ωB97M-V//ωB97X-D3(BJ) gives gaseous ZnCl2(OH2) (name: aquadichlorozinc) a Zn 4s share of the extra electron's orbital in the fragmented anion of 57 %, a Cl 3p share of the extra electron's orbital in the fragmented anion of 23 %, a share of the extra electron's orbital in the fragmented anion that lies outside the free atoms' occupied shells of 16 % and a root-mean-square radius of the extra electron's orbital in the fragmented anion of 2.0 Å.

ωB97M-V//ωB97X-D3(BJ) gives gaseous ZnEt2(thf) (name: diethyl(tetrahydrofuran)zinc) (remark: the ion is at best metastable) a Zn 4s share of the extra electron's orbital in the fragmented anion of 28 %, a C 2p share of the extra electron's orbital in the fragmented anion of 14 %, a C 2s share of the extra electron's orbital in the fragmented anion of 7 %, a share of the extra electron's orbital in the fragmented anion that lies outside the free atoms' occupied shells of 47 % and a root-mean-square radius of the extra electron's orbital in the fragmented anion of 2.9 Å.